Simulation summary

DFT (r2SCAN) predicts that Hg2Zn2OF6 in Fd-3m has a nearest neighbours (Zn–F) of 2.00 Å and a nearest neighbours (Hg–O) of 2.26 Å.

DFT (r2SCAN) gives α-AlO(OH) (absolute temperature 600 K) a median speed (heat carriers along the best direction) of 3.9 km/s and a median lifetime (heat carriers along the best direction) of 1.4 ps.